Calculated properties

GFN1-xTB (tight binding) gives monoclinic Si8Ge3C in Pm (remark: doubtful: the cell and its end members may not have kept one structure) an energy relative to the composition-weighted average of Si2C and Si2Ge in their Pm forms of 119.2 meV per atom.
PBEsol gives monoclinic Si8GeC3 in Pm (remark: doubtful: the cell and its end members may not have kept one structure) an energy relative to the composition-weighted average of Si2C and Si2Ge in their Pm forms of -27.75 meV per atom.